According to HSE06-D3(BJ)//r2SCAN+rVV10 with a CCSD(T) cluster correction, the etch step (*O)2SiF2 + CF4(g) → (*O)SiF3 + *OCF3 (CF4 breaking the Si-O back bond) on F-terminated α-quartz SiO2(0001) (9.7 F/nm²) (computational cell spanning 1.44 nm² in the surface plane) (remark: not checked against measurements) has a ΔE_ads prior to reaction (< 0 when bound) of -0.13 eV and a reaction energy ΔEr (product relative to isolated reactants) of 1.65 eV.
At the CCSD(T)//PBE0-D3(BJ) level, the gas-phase reaction WOBr4 + SiH4 → W(O)HBr3 + SiH3Br (remark: not checked against measurements) shows a HTS − ΣH(separated reactants) at 298 K, one step of 70.7 kJ/mol.
At the PBE0-D3(BJ) level, the gas-phase reaction Ti(OEt)4 → TiH(OEt)3 + MeCHO (remark: not checked against measurements) shows a molar enthalpy of reaction, Δ_rH_m, at 298 K of 215.9 kJ/mol and a reaction entropy change at 298 K, 1 bar of 173 J/(mol K).
According to HSE06, a Mg_{Ge} center in cristobalite-like GeSe2 (I-42d) (remark: the host's gap may be too narrow) has a (0/2-) transition level above the valence band of 1.09 eV and a (0/2-) transition level below the conduction band of 1.39 eV.
According to RPBE//r2SCAN+rVV10, the reaction Zn (adatom) + Ga (top layer) → Zn (top layer) + Ga (adatom) (an adatom's exchange into the top layer) on unpassivated clean GaSb(110) surface (cell cross-section 1.58 nm² parallel to the surface) (remark: not checked against measurements) has an activation barrier of 0.83 eV and an activation energy of the reverse reaction of 0.64 eV.
At the r2SCAN level, an In atom (bonded to 5 O; 3.78 Å from the defect) at an O vacancy holding one H (charge +1; as H on metal; the missing O was bonded to 2 In and 1 Ga; nearest metals Ga at 1.9 Å, In at 2.1 Å, In at 2.7 Å, In at 3.5 Å and In at 3.6 Å) in glassy InGaZnO4 (remark: such values missed their lab check, which had only other elements; a learned potential made the glass; the sign means little, as η is near 1) shows a quadrupole coupling constant C_Q of ¹¹⁵In of 85 MHz and an electric-field-gradient (EFG) asymmetry η of 0.98.
According to r2SCAN+rVV10//rev-vdW-DF2, *H2O + *Cl → *HCl + *OH on Cu(111) (remark: not checked against measurements) has a ΔrE for separately adsorbed species of 1.23 eV.
According to HSE06, interstitial O atom in the vicinity of the a-Al2O3/a-InGaZn4O7 interface (1.4 Å into the amorphous Al2O3 from interface 2, bonded to 2 Al + 1 In at charge +1, bonded to 2 Al + 1 In at charge -2, Fermi level at the VBM of amorphous InGaZn4O7, against O2 molecules) (remark: one site in one model; the defect moves or rebonds away from this site; its depth differs with its charge; not checked against measurements) has a formation energy of the -1 charge state of 3.07 eV and a formation energy of the -2 charge state of 4.21 eV.
At the harmonic transition-state theory on RPBE//rev-vdW-DF2 level, the reaction N2H4* → NH2NH* + H* on Ru(10-15) shows a base-10 logarithm of the forward reaction rate constant in s⁻¹ at 200 °C of 6.7, a base-10 logarithm of the forward reaction rate constant in s⁻¹ at 300 °C of 7.8, a base-10 logarithm of the forward reaction rate constant in s⁻¹ at 400 °C of 8.6, a log10 of the reverse rate constant in s⁻¹ at 300 °C, per site at unit coverages of 3.6 and a log10 of the reactive sticking coefficient at 300 °C of -0.1.
At the HSE06 level, Al on Si's site next to interstitial O in 4H-SiC (P63mc) (4H polytype, charge 0, spin 1/2, on the quasi-cubic site of Si, about Cs symmetry, nucleus: C with 3 Si at 1.86 to 1.88 Å and 1 Al at 1.97 Å, 3.07 Å from the atom with the most spin) shows an A_iso(¹³C) of 30.9 MHz, an anisotropic ¹³C HFC A_aniso (A∥ = A_iso + 2A_aniso) of 5.26 MHz, a net spin within the atom's Voronoi cell of 0.052 electrons, a s-orbital spin population in the atom's PAW sphere of 0.005 electrons and an atomic p spin population ρp (PAW sphere) of 0.028 electrons.
At the ωB97M-V//PBE0-D3(BJ) level, the gas-phase reaction TaMe5 + HF → TaMe4F + CH4 shows a molar enthalpy of reaction, Δ_rH_m, at 298 K of -211.1 kJ/mol, a reaction Gibbs free energy at 298 K and 1 bar of -215 kJ/mol, a reaction Gibbs free energy at 500 K and 1 bar of -218 kJ/mol and a reaction Gibbs free energy at 700 K and 1 bar of -219 kJ/mol.
According to PBE0-D3(BJ), the gas-phase reaction BiH2(NEtMe) → BiH2(NHMe) + C2H4 has a magnitude of the imaginary vibrational frequency at the first-order saddle point of 1302 1/cm, a d(C-H) of the breaking bond in the transition state of 1.652 angstrom, a d(N-C) of the breaking bond in the transition state of 1.533 angstrom and an internuclear distance of the partially formed N-H bond in the activated complex of 1.171 angstrom.
At the transition-state theory on rev-vdW-DF2//r2SCAN+rVV10 (no better than guessing on published processes) level, the initial uptake of MoO2Br2 after the inhibitor butanethiol (100 Pa; a layer with a one-molecule gap in each cell wherever it stays) on clean TiN(100) vs. a-SiO2 with 4.1 OH/nm² (P_prec = 10 Pa) (remark: this method missed its lab check on sticking probabilities; first steps on ideal surfaces, not a film's selectivity; one patch of a glass that a learned potential made; the limits are for a further step that takes 1 s or no time; the slab has a lower form; this approach missed its lab check on selectivity; uptake on TiN(100) is rough) shows a log₁₀ of uptake rate on TiN(100) over SiO2 (lower limit, 250 °C) of -4.9, a log₁₀ of uptake rate on TiN(100) over SiO2 (lower limit, 400 °C) of -3.8, a log₁₀ of uptake rate on TiN(100) over SiO2 (lower limit, 550 °C) of -3.6, an upper bound on log10(r_TiN(100)/r_SiO2) at 250 °C of -1.7, an upper bound on log10(r_TiN(100)/r_SiO2) at 400 °C of -1.3 and an upper bound on log10(r_TiN(100)/r_SiO2) at 550 °C of -1.6.
According to RPBE//rev-vdW-DF2, the reaction SiOCH(CH2N(CH3)2)(CH3)* → dmap* + Si* on Si-terminated NiSi2(111) (dmap: 1-dimethylamino-2-propoxide) (remark: no saddle was found on the path) has an E_max(proposed path) − E(adsorbed reactant) of 0.07 eV.
According to HSE06 on r2SCAN geometries, an In atom (bonded to 5 O; 3.78 Å from the defect) at interstitial H (charge +1; as a hydroxyl; nearest metals Ga at 2.4 Å, In at 2.5 Å, Ga at 2.5 Å, In at 2.5 Å and In at 2.6 Å) in a-InGaO (In:Ga = 3:1) (remark: such values missed their lab check, which had only other elements; a learned potential made the glass; the structure isn't a minimum in HSE06) has a quadrupole coupling constant C_Q of ¹¹⁵In of 193 MHz.
According to ωB97X-D3(BJ), gaseous MoO2Cl2(AsH3)⁺ (doublet, cation of: (arsine)dichlorodioxomolybdenum) has a smallest As–Mo–O valence angle of 25 degrees, a largest arsenic–molybdenum–oxygen bond angle of 81 degrees, a Cl–Mo–Cl angle of 112 degrees, a smallest Cl–Mo–O valence angle of 109 degrees, a largest chlorine–molybdenum–oxygen bond angle of 110 degrees and an O–Mo–O angle of 106 degrees.